| formula | system | theory | remark | Hf 4f7/2 core-level shift with respect to the substrate line [eV] |
|---|---|---|---|---|
| pristine (-111) facet of m-HfO2 | surface Hf atom (bonded to 6 O, and to Cl of the adsorbate; 1.4 Å below the adsorbate-free surface's top heavy atom; Hf-O 2.10 to 2.19 Å, Hf-adsorbate Cl 2.67 Å) beside the adsorbed product of the step SiCl3* → SiCl2* + Cl* (earlier: Si2Cl6 dissociates at its bond to SiCl3; SiCl3 = trichlorosilyl), surface coverage 0.76 nm⁻² | PBEsol ΔSCF on r²SCAN+rVV10 geometries | its lab check passed, but had no case like this; the product may have lower forms; less sure for a transition metal in a compound | 0.43 |